DD-PBE0 on HSE06 geometries run on h-BN (P6₃/mmc), B_N defect, expt. lattice, charge state -1, total spin 1/2, point group ≈ C3v finished: integrated spin density summed over all B sites = 0.84 electrons, integrated spin density summed over all N sites = 0.16 electrons
HSE06 run on B1 MgO, (B_Mg + Sc_Mg) complex, spin-1/2 center with charge -1, near-Cs symmetry finished: integrated spin density summed over all B sites = 0.58 electrons, integrated spin density summed over all Mg sites = 0.06 electrons, integrated spin density summed over all O sites = 0.23 electrons, integrated spin density summed over all Sc sites = 0.13 electrons
HSE06 run on wurtzite GaN (P6₃mc), (B_Ga + Li_Ga) complex, charge state -1, total spin 1/2, approximate point group C1 finished: integrated spin density summed over all B sites = -0.01 electrons, integrated spin density summed over all Ga sites = 0.00 electrons, integrated spin density summed over all Li sites = 0.02 electrons, integrated spin density summed over all N sites = 1.00 electrons
HSE06 run on 4H-SiC, defect pair of substitutional B on the C site and substitutional vanadium on the Si site, 4H host, -1 charge state, spin-1/2 center at quasi-cubic C and Si sites, symmetry close to Cs (remark: a mean over unlike nuclei or directions; sensitive to the k-mesh) finished: integrated spin density summed over all B sites = -0.04 electrons, integrated spin density summed over all C sites = -0.03 electrons, integrated spin density summed over all Si sites = 0.06 electrons, integrated spin density summed over all V sites = 1.01 electrons
DD-PBE0 on HSE06 geometries run on C (Fd-3m), B on C's site next to O on C's site, charge -2, spin 1/2, about C1 symmetry finished: integrated spin density summed over all B sites = 0.00 electrons, integrated spin density summed over all C sites = 0.88 electrons, integrated spin density summed over all O sites = 0.12 electrons